According to BEEF-vdW, Sc12Ir2Te3Se [P-6] has a cell volume per atom of 21.9 Å³ per atom.
According to PBEsol, Zn2CdHg2Se2Te3 [P1] has a cell volume per atom of 29.4 Å³ per atom.